compound & theory & result \\
\hline
a Σ5(310) grain boundary in Cu & PET-MAD (a learned potential, grain ang: 22, relaxed ang: 14) & grain boundary energy (GBE) 0.947 J/m²; volume expansion per unit boundary area 0.290 Å \\
second atomic configuration of a Σ = 13 (320) boundary in molybdenum & r2SCAN (on a learned potential's structure, mesh ang: 32) & grain boundary energy (GBE) 2.198 J/m² \\
Ru (20$\bar{2}$1) grain boundary & r²SCAN & grain boundary energy (GBE) 1.014 J/m²; volume expansion per unit boundary area 0.103 Å; specific resistance 0.479 fΩ m² \\